DFT (PBEsol) run on Zr6N5 (C2/m), O substituting for N (site 1 of 3), 1 in 15 finished: density of states within about 0.4 eV of the Fermi level = 0.377 states/eV per atom
hybrid DFT (HSE06) run on ZnKSb (P63/mmc, No. 194), (11-20) surface plane, film thickness 4.5 Å finished: mean distance to the nearest neighbour = 2.796 Å, distance between the film's outermost nuclei = 2.934 Å, shortest distance between two atoms = 2.510 Å
r2SCAN+SOC run on La3ZnO (Imma), neutral Zn vacancy, 30-atom cell, from the pure elements (remark: doubtful: it includes the strain energy of another functional's geometry) finished: formation energy = 1.68 eV
rVV10 run on Ru4SeCl9Br2 (P1, No. 1), intermediate pair (remark: doubtful: the reference from which the result counts may be unsound) finished: interaction energy of the pair (negative for attraction) = -0.063 eV